Simulation summary

[r2SCAN] Cu3AsS4 in I-42m, Zn substituting for As, 1 in 5: near-Fermi-level density of states (DOS, window half-width ≈ 0.4 eV) = 0.389 states/eV per atom
[BEEF-vdW] Nb7Mo5 in Cmmm, W substituting for Mo (next to 4 Mo and 4 Nb), 1 in 10: near-Fermi-level density of states (DOS, window half-width ≈ 0.4 eV) = 0.860 states/eV per atom
[PBEsol] Hf2Nb2VC5 in R-3m, neutral V vacancy, 40-atom cell: near-Fermi-level density of states (DOS, window half-width ≈ 0.4 eV) = 0.279 states/eV per atom
[PBEsol] Ca2Rh3As in R-3m, neutral Rh vacancy, 24-atom cell: near-Fermi-level density of states (DOS, window half-width ≈ 0.4 eV) = 0.520 states/eV per atom
[HSE06] Ni3Zn3Ga in #166: near-Fermi-level density of states (DOS, window half-width ≈ 0.4 eV) = 0.312 states/eV per atom
[PBEsol] Hf3Cr2Mn7 in #12: near-Fermi-level density of states (DOS, window half-width ≈ 0.4 eV) = 1.281 states/eV per atom, spin polarization ratio near the Fermi energy = 10.88 %, largest local spin magnetic moment μ_spin = 0.555 μ_B
[BEEF-vdW] Ca2Ag4ZnGa3 in #21, substitutional indium on the gallium site (In_Ga) (4-fold site), 1 of 9 replaced: near-Fermi-level density of states (DOS, window half-width ≈ 0.4 eV) = 0.474 states/eV per atom
[r2SCAN] δ-Pd2Al3, substitutional gallium on the palladium site (Ga_Pd), 1 of 12 replaced: near-Fermi-level density of states (DOS, window half-width ≈ 0.4 eV) = 0.206 states/eV per atom
[HSE06] Ge2SbTe3 in P21/m: near-Fermi-level density of states (DOS, window half-width ≈ 0.4 eV) = 0.213 states/eV per atom
[PBEsol] TaMoSi2C4 in #156, substitutional chromium on the tantalum site (Cr_Ta), 1 of 4 replaced: near-Fermi-level density of states (DOS, window half-width ≈ 0.4 eV) = 0.369 states/eV per atom, spin polarization ratio near the Fermi energy = 1.90 %, net spin magnetization integrated over the cell = 0.851 μ_B, largest local spin magnetic moment μ_spin = 0.466 μ_B
[LDA] CaMnNiP2 in #119, neutral phosphorus vacancy defect (Vac_P), 25-atom supercell: near-Fermi-level density of states (DOS, window half-width ≈ 0.4 eV) = 0.609 states/eV per atom, spin polarization ratio near the Fermi energy = -1.48 %, net spin magnetization integrated over the cell = 5.228 μ_B, largest local spin magnetic moment μ_spin = 3.152 μ_B
[r2SCAN+SOC] MgPtPdAu in #47, neutral palladium-on-platinum antisite defect (Pd_Pt), 32-atom supercell: near-Fermi-level density of states (DOS, window half-width ≈ 0.4 eV) = 0.550 states/eV per atom
[BEEF-vdW] Sn3Te4 in #166, substitutional arsenic on the tin site (As_Sn) (site 2 of 2), 1 of 12 replaced: near-Fermi-level density of states (DOS, window half-width ≈ 0.4 eV) = 0.493 states/eV per atom
[HSE06] Sc3C2Sb in P63/mmc, neutral Sc vacancy (3-fold site), 36-atom cell: near-Fermi-level density of states (DOS, window half-width ≈ 0.4 eV) = 0.377 states/eV per atom
[r2SCAN] Mg2Sc3Ag in #123, substitutional lithium on the silver site (Li_Ag), Li doping level: 11.1%: near-Fermi-level density of states (DOS, window half-width ≈ 0.4 eV) = 0.943 states/eV per atom
[r2SCAN] LaTa2Ru3 in #123, neutral ruthenium-on-tantalum antisite defect (Ru_Ta), 24-atom supercell: near-Fermi-level density of states (DOS, window half-width ≈ 0.4 eV) = 0.680 states/eV per atom